First-principles data

Formula  System  Theory  Remark  Result
polar o-phase (Pca21) HfO₂ (111) film with 5 layers of metal ions and vacuum on both sides  polar axis ∥ c, H₂O adsorbed on both sides (3 per side per 45 Å² cell), the positive side losing 1 H⁺ per cell to the negative side  r2SCAN+rVV10  not checked against measurements  mid-film polar off-centering as a proportion of bulk, measured along the bulk off-centering direction 101 %; magnitude of the in-plane cation–anion polar displacement at the film center 0.229 Å; cation off-centering with respect to the anion sublattice in the middle of the film, toward the positive face 0.179 Å
polar o-phase (Pca21) ZrO₂ (010) film with 6 layers of metal ions and vacuum on both sides  polar axis ∥ c, double-sided HF adsorption at 2 per 27 Å² per face  r2SCAN+rVV10  not checked against measurements  mid-film polar off-centering as a proportion of bulk, measured along the bulk off-centering direction 73 %; magnitude of the in-plane cation–anion polar displacement at the film center 0.211 Å; magnitude of the relative cation–anion displacement along the surface normal in the middle of the slab 0.001 Å
wurtzite ZnO (101̄0) slab model (space group P63mc, 6 cation layers, no substrate)  double-sided adsorption, 5 H₂O per side per (2×1) cell of 34 Å²  r2SCAN+rVV10  not checked against measurements  mid-film polar off-centering as a proportion of bulk, measured along the bulk off-centering direction 100 %; magnitude of the in-plane cation–anion polar displacement at the film center 0.625 Å; magnitude of the relative cation–anion displacement along the surface normal in the middle of the slab 0.001 Å
polar o-phase (Pca21) Hf₀.₅Zr₀.₅O₂ (101) film with 8 layers of metal ions and vacuum on both sides  c-axis polarization, plane-by-plane Hf/Zr alternation, top and bottom each with 2 × (2 F in place of one O) per 37 Å² cell  r2SCAN+rVV10  not checked against measurements; it may have no barrier to the lower form; only metastable  mid-film polar off-centering as a proportion of bulk, measured along the bulk off-centering direction 55 %; magnitude of the in-plane cation–anion polar displacement at the film center 0.155 Å; cation off-centering with respect to the anion sublattice in the middle of the film, toward the positive face 0.075 Å
wurtzite AlN (0001) slab model (space group P63mc, 10 cation layers, no substrate)  adsorption of OH⁻ at the positive polar face and H⁺ at the opposite face, each at an areal density of 3 per 33 Å², 2×2 cell  r2SCAN+rVV10  not checked against measurements  mid-film polar off-centering as a proportion of bulk, measured along the bulk off-centering direction 104 %; magnitude of the in-plane cation–anion polar displacement at the film center 0.000 Å; cation off-centering with respect to the anion sublattice in the middle of the film, toward the positive face 0.613 Å
wurtzite GaN (101̄0) slab model (space group P63mc, 4 cation layers, no substrate)  bare surfaces  r2SCAN+rVV10  not checked against measurements  mid-film polar off-centering as a proportion of bulk, measured along the bulk off-centering direction 105 %; magnitude of the in-plane cation–anion polar displacement at the film center 0.674 Å; magnitude of the relative cation–anion displacement along the surface normal in the middle of the slab 0.000 Å